First-principles data

| Crystal | Symmetry | Method | Width of hyperbolic range [eV] | Mean interband ε2 from 800 to 2500 nm |
|---|---|---|---|---|
| Ba<sub>2</sub>CaPt<sub>7</sub>B<sub>2</sub> | R-3m | r²SCAN | 0.00 | 39 |
| Ag<sub>4</sub>Zn<sub>7</sub>Ga | P-3m1 | r²SCAN | 0.00 | 61 |
| SrAg<sub>6</sub>In<sub>2</sub> | P4/mmm | r²SCAN | 0.00 | 44 |
| Ca<sub>2</sub>InSn<sub>5</sub> | Pbam | r²SCAN | 0.00 | 71 |
| WAl<sub>14</sub> | P4<sub>2</sub>/mnm | r²SCAN | 0.00 | 103 |
| La<sub>2</sub>Rh<sub>3</sub>CuGa<sub>4</sub> | P-4m2 | r²SCAN | 0.00 | 39 |
| LaPd4CuSn2 | R-3m | r²SCAN | 0.00 | 32 |
| Ta<sub>3</sub>WMo<sub>4</sub> | P4/mmm | r²SCAN | 0.00 | 31 |
| YSc<sub>2</sub>Ag | Immm | r²SCAN | 0.00 | 32 |
| MgAu<sub>5</sub>Zn<sub>6</sub> | Immm | r²SCAN | 0.00 | 48 |
| Ca<sub>2</sub>PdCu<sub>3</sub>Ga<sub>4</sub> | P-4m2 | r²SCAN | 0.00 | 43 |
| CaY<sub>2</sub>Zn<sub>3</sub> | P4/mmm | r²SCAN | 0.00 | 23 |
| Y<sub>6</sub>AgS<sub>5</sub> | C2/m | r²SCAN | 0.00 | 34 |
| PtIn<sub>4</sub> | P4/mmm | r²SCAN | 0.00 | 28 |
| Ca4Au5In | P4/mmm | r²SCAN | 0.00 | 32 |
| YPt<sub>2</sub>In<sub>7</sub> | I4/mmm | r²SCAN | 0.00 | 35 |
| ScZrTi<sub>2</sub>N<sub>4</sub> | P2/m | r²SCAN | 0.00 | 17 |
| NbNi15Sn4 | P4/mmm | r²SCAN | 0.00 | 63 |
| La<sub>2</sub>Ni<sub>3</sub>ZnGa<sub>4</sub> | P-4m2 | r²SCAN | 0.00 | 35 |
| YGe<sub>2</sub> | Cmcm | r²SCAN | 0.00 | 27 |
| LaRu<sub>2</sub>Ga<sub>3</sub> | Cmcm | r²SCAN | 0.00 | 43 |
| LaYAsS | R3m | r²SCAN+rVV10 | 0.00 | 1.5 |
| Ca<sub>2</sub>PtAu | Amm2 | r²SCAN | 0.00 | 9.0 |
| Mg<sub>4</sub>Au<sub>5</sub>Ge | P4/mmm | r²SCAN | 0.00 | 56 |